First-principles data

Within ωB97M-V without VV10//ωB97X-D3(BJ), gaseous MnI(CO)4 (name: tetracarbonyliodomanganese) is found to have a dipole moment of 2.28 D.
The band of the symmetric B-Cl stretch of Cl bonded to B (mixed with the motion of the slab's own bonds; Si-B stretch of B bonded to two Cl and Si; one mode per cell) at the reacting site after the step BCl3(g) → BCl2* + Cl* (at the two atoms of one dimer (bare Si and bare Si)) on otherwise H-terminated Si(001)-2×1 (computational cell 2.4 nm² in area) was studied in GGA-PBEsol (remark: the product may have lower forms), where its mean length of the stretching bonds equals 1.746 Å.
Within RPBE//rev-vdW-DF2, the dissociation of adsorbed HCOOH into adsorbed COOH and H on Ru(0001) is found to have an activation barrier from the adsorbed reactant of 0.55 eV and an energy of the transition state relative to the gas-phase reactant of 0.36 eV.
Within PW6B95-D3(BJ)//ωB97X-D3(BJ), the NbF4 + CH3F abstraction channel of the gas-phase NbF5 + CH3 reaction (remark: the same calculation in ωB97M-V missed its lab check on activation energies) is found to have an activation enthalpy at 298 K (from separated reactants, doublet path) of 80.2 kJ/mol.
The reaction O-H* + MoO2Cl2 → O-MoO2Cl* + HCl (first ligand exchange) on OH-terminated anatase TiO2(001) with 4.7 terminal OH groups per nm² (slab model with a 1.28 nm² lateral cell) was studied in RPBE//r²SCAN+rVV10 (remark: r2SCAN+rVV10 missed its lab check on barriers), where its transition-state energy (relative to the separated reactants) equals 0.64 eV and its reverse barrier (from the adsorbed products) equals 0.58 eV.
the reaction N2H4* → 2 NH2* on Rh(111) precovered with 1.3 acac per nm² (1.57 nm² cell, acac: acetylacetonate) was studied in optB88-vdW//rev-vdW-DF2 (remark: the same calculation in rev-vdW-DF2 missed its lab check on clean surfaces' barriers), where its activation barrier from the adsorbed reactant equals 0.44 eV and its reverse activation barrier from the separately adsorbed products equals 1.57 eV.
the aqueous cleavage of the Si-C bond of Si(OH)3-CH2OH (a cluster model of a low-k film, as made or after a plasma) by HF (3 further explicit waters, etchant at 1 mol/L, associative path) was studied in ωB97M-V/SMD//B3LYP-D4 (remark: this method missed its lab check), where its gas-phase electronic part of the Gibbs energy barrier at 25 °C equals 82.9 kJ/mol, its continuum solvation part of the Gibbs energy barrier at 25 °C equals 11.5 kJ/mol, its zero-point part of the Gibbs energy barrier at 25 °C equals 5.1 kJ/mol, its thermal enthalpy part of the Gibbs energy barrier at 25 °C equals -3.2 kJ/mol and its entropic (-TΔS) part of the Gibbs energy barrier at 25 °C equals 56.4 kJ/mol.
Within r²SCAN+rVV10, a free-standing (110) film of 8 cation layers cut from polar orthorhombic (Pca21) ZrO2 (polar axis c, with 4 H2O taken up on each face per 37 Å² cell) (remark: not checked against measurements) is found to have a mean bond length in cation layer 1 (counted from the surface, mean of both faces) of 2.144 Å, a mean bond length in cation layer 2 (counted from the surface, mean of both faces) of 2.136 Å, a mean bond length in cation layer 3 (counted from the surface, mean of both faces) of 2.147 Å and a mean bond length in cation layer 4 (counted from the surface, mean of both faces) of 2.145 Å.
Within CCSD(T)//ωB97X-D3(BJ), the gas-phase dissociation IrMeCl2 → IrMeCl + Cl (remark: not checked against measurements; a ground state's spin is unsure) is found to have a bond dissociation energy at 0 K of 3.63 eV.
Within HSE06-D3//r²SCAN+rVV10, N,N'-diisopropylformamidine adsorbed on hydroxylated α-Al2O3(0001), with 15.3 bridging OH per nm² (undissociated, 0.73 molecules/nm²) (remark: not checked against measurements) is found to have an adsorption energy (negative if bound) of -1.13 eV.
the isolated neutral Ge–Ge diatomic system (lowest-energy state found, with respect to the isolated atoms) was studied in scalar-relativistic PBE0 (remark: not checked against measurements), where its interaction energy (2 Å apart) equals -2.045 eV.
MoOCl on β-Mo2N(001) with both Mo and N atoms in the terminating layer was studied in rev-vdW-DF2, where its zero-point energy change on adsorption equals 0.06 eV, its net Bader charge on the adsorbate equals -0.75 e, its work function change on adsorption (one adsorbate per 1.08 nm²) equals 0.14 eV and its highest harmonic wavenumber of the adsorbate equals 724 cm-1.
The reaction Ru(tmm)(CO)3 → Ru(tmm)(CO)2* + CO (Ru(tmm)(CO)3 = tricarbonyl(trimethylenemethane)ruthenium) on Cu2O(100) model of the Cu native oxide, with 5.6 bridging OH sites per nm² (1.43 nm² of surface per supercell) was studied in rev-vdW-DF2//r²SCAN+rVV10 (remark: not checked against measurements), where its reaction energy (from the separated reactants to the adsorbed products) equals 0.41 eV, its reaction energy (from the separated reactants to the separated products) equals 0.74 eV and its desorption energy of the gaseous product equals 0.33 eV.
Within HISS, interstitial O near the interface of Si4O5N2 on Si(001) (5.0 Å into the amorphous Si4O5N2 from interface 2, bonded to 1 N + 1 Si at charge 0, bonded to 2 Si at charge -2) (remark: one site in one model; shallow levels aren't counted; its depth differs with its charge) is found to have a stable charge with the Fermi level at the VBM of Si of 0.00 e and a stable charge with the Fermi level at the CBM of Si of -2 e.
wurtzite GaN with Sc on 50% of the cation sites ((0001) film at -2% biaxial strain, one quasi-random Ga24Sc24N48 cell, uniform polarization reversal through the layered hexagonal structure) was studied in HSE06 on r²SCAN+rVV10 geometries (remark: not checked against measurements), where its switching barrier equals 303.5 meV per formula unit.
the gas-phase dissociation SiMe3(nBu)⁺ → SiMe3 + nBu⁺ (rearranged) was studied in ωB97M-V//ωB97X-D3(BJ) (remark: not checked against measurements), where its dissociation energy at 0 K equals 2.11 eV.
Within HSE06-D3(BJ) on r²SCAN+rVV10 geometries, untwisted double-layer MoS2 with staggered AbA BcB stacking order (εxx = εyy = -1%, atomic planes listed from the bottom, A/B/C for anions and a/b/c for cations) (remark: not checked against measurements) is found to have an electrostatic potential step (vacuum above minus below) of -47.0 mV.
Within PBEsol (partly with r²SCAN force constants) + T-matrix and Boltzmann transport, Sn on B's site in cubic BAs (F-43m) (charge +1, no free-carrier scattering, 1e20 defects/cm³) (remark: the same calculation in r2SCAN missed its lab check on dopants that give free carriers; from a small supercell, whose images affect the defect strongly) is found to have a mean phonon-defect scattering rate from the force-constant change alone (1.5 THz) of 0.16 ns⁻¹, a mean phonon-defect scattering rate from the force-constant change alone (2 THz) of 0.58 ns⁻¹, a mean phonon-defect scattering rate from the force-constant change alone (3 THz) of 6.3 ns⁻¹, a mean phonon-defect scattering rate from the force-constant change alone (4 THz) of 97 ns⁻¹, a mean phonon-defect scattering rate from the force-constant change alone (6 THz) of 46 ns⁻¹ and a mean phonon-defect scattering rate from the force-constant change alone (8 THz) of 29 ns⁻¹.
The reaction O-Hf(NEtMe)3* + H2O → O-Hf(NEtMe)2(OH)* + HNEtMe (co-reactant's ligand exchange; following O-H* + Hf(NEtMe)4 → O-Hf(NEtMe)3* + HNEtMe; the grafted Hf is bonded to one O and one OH of the surface) on silanol-terminated SiO2(101) in the α-cristobalite structure, αOH = 4.9 OH/nm² (single silanols only) (slab model with a 1.63 nm² lateral cell) was studied in ωB97M-V//r²SCAN+rVV10 (remark: not checked against measurements), where its adsorption energy before reaction (negative if bound) equals -0.63 eV and its reaction energy (from the separated reactants to the separated products) equals -0.58 eV.
The reaction MoO2Cl2 → MoOCl2* + O* on bare cubic TaN(100), distorted (surface cell area 1.54 nm², p = 10 Pa) was studied in transition-state theory on rev-vdW-DF2//r²SCAN+rVV10 (remark: this method missed its lab check on sticking probabilities; a higher saddle may lie on the way; a structure isn't fully relaxed; its electronic state is in doubt; other bonds change too; the ideal slab's distortion is peculiar to this cell; the product can fall back, so it assumes a further step that takes 1 s; the product is barely a minimum; the saddle may be that of another motion; with estimated vibrations), where its log10 of the net rate per site in s⁻¹, ignoring competing reactions (150 °C) equals -14.2, its log10 of the net rate per site in s⁻¹, ignoring competing reactions (250 °C) equals -11.4, its log10 of the net rate per site in s⁻¹, ignoring competing reactions (350 °C) equals -9.5 and its log10 of the net rate per site in s⁻¹, ignoring competing reactions (450 °C) equals -8.1.
A Zn atom (bonded to 4 O; 3.14 Å from the defect) at interstitial H (charge +1; as a hydroxyl; nearest metals In at 2.6 Å, In at 2.8 Å, In at 2.9 Å, In at 3.0 Å and Ga at 3.1 Å) in amorphous In-Ga-Zn oxide (In:Ga:Zn = 2:2:1) was studied in r²SCAN (remark: such values missed their lab check; a learned potential made the glass), where its quadrupole coupling C_Q of ⁶⁷Zn equals 25.0 MHz and its field-gradient asymmetry η equals 0.73.
Zn–O bond scission in Zn(OH)(H2O)2–OGa(OH)2(H2O) by the HF2⁻ ion in water (cluster model of In-, Ga-, Zn- or Sn-based oxides like IGZO or ITO) (explicit solvation by 3 further H2O, 1 mol dm⁻³ etchant, mechanism in which the metal first coordinates the new ligand) was studied in r²SCAN-D4/SMD//B3LYP-D4 (remark: this method missed its lab check; includes the metal's uptake of water; the metal may hold too few waters; forms with a further bridge, which can be much lower, were left out), where its Gibbs energy of the product complex relative to the separated reactants (25 °C) equals -23.4 kJ/mol.
Ir(cyclo[C(CHCH3)CHCHCHCH]) adsorbed at the (111) face of Ir was studied in r²SCAN+rVV10//rev-vdW-DF2 (remark: the same calculation in rev-vdW-DF2 missed its lab check), where its formation energy (against Ir(s), CH4(g) and H2(g)) equals 7.07 eV.
the gas-phase dissociative electron attachment e⁻ + HfF4(py) → HfF4⁻ + pyridine (py: pyridine) was studied in ωB97M-V//ωB97X-D3(BJ) (remark: not checked against measurements), where its thermochemical threshold energy at 0 K equals 0.75 eV.